| Crystal | Symmetry | Functional | Remark | Mixing energy relative to U₂Co₂Sn and U₂Pt₂Sn in the P4/mbm structure [meV/atom] |
|---|---|---|---|---|
| U₄Co₃PtSn₂ | Amm2, No. 38 | SevenNet-0 (machine-learned potential) | doubtful: the cell and its end members may not have kept one structure | 27.88 |